DFT results

| Formula | Space group | Case | Method | Remark | Surface energy σ [J/m2] |
|---|---|---|---|---|---|
| (001)-oriented monoclinic Sc5S2 surface | C2/c | film 9.3 angstroms in thickness | DFT-HSE06 | doubtful: it includes the strain energy of another functional's geometry | 1.3 |
| (110)-oriented tetragonal Y3ScIn4 surface | P4/mmm | film 10.3 angstroms in thickness | DFT-r2SCAN | - | 0.9 |
| ScMn2Ga4 | I4/mmm | (101) surface, 4.0 Å film | MACE-MPA-0 (machine-learned potential) | - | 1.1 |
| CsRbBi2S4 | C2 | (100) surface, 15.7 Å film | DFT-PBEsol | - | 0.2 |
| HfTi2MoN4 | P-3m1 | (11-20) surface, 4.4 Å film | PET-OMAD-S (machine-learned potential) | - | 2.5 |
| (010)-oriented monoclinic Sc2Co2Si surface | C2/c | film 10.0 angstroms in thickness | HSE12s | doubtful: it includes the strain energy of another functional's geometry | 1.7 |
| Ca3In3Sn2 | Cmcm | (001) surface, 16.3 Å film | DFT-r2SCAN | - | 0.5 |
| (10-11)-oriented rhombohedral Co4Cu surface | R-3m | film 8.5 angstroms in thickness | DFT-r2SCAN | doubtful: it includes the strain energy of another functional's geometry | 2.4 |
| VPd6Cu5 | Cmmm | (010) surface, 5.8 Å film | DFT-HSE06 | doubtful: it includes the strain energy of another functional's geometry | 1.4 |
| PtAg3 | Pm-3m | (311) surface, 3.6 Å film | EAM (force field) | - | 1.5 |
| Y3AsS2 | P-3m1 | (11-20) surface, 7.9 Å film | PET-MAD-S 1.6 (machine-learned potential) | - | 1.3 |
| (11-20)-oriented rhombohedral Be6NiZn surface | R-3m | film 5.5 angstroms in thickness | DFT-r2SCAN | - | 1.8 |